First-principles data

* amorphous SiO2 with 4.1 OH/nm², reaction [C5H9O2]* + Mo(CO)6 → [C5H9O2]Mo(CO)5* + CO at a full inhibitor layer of pivalic acid (bound by tBuCOOH + OH* → C5H9O2* + H2O; 2.8 per nm²), less one molecule per cell,, 1.45 nm² cell, gas at 10 Pa: transition-state theory on r2SCAN+rVV10 (remark: not checked against measurements; an unconfirmed saddle; one patch of a glass that a learned potential made; the slab has a lower form; with estimated vibrations) Arrhenius activation energy of the reaction from the adsorbed state (250 °C) 1.31 eV, log10 of the prefactor of the reaction from the adsorbed state in s⁻¹ (250 °C) 12.7, log10 of the rate constant of the reaction from the adsorbed state in s⁻¹ (250 °C) 0.1, log10 of the reverse rate constant in s⁻¹ (250 °C) 8.9, log10 of the reaction probability per collision (250 °C) -11.0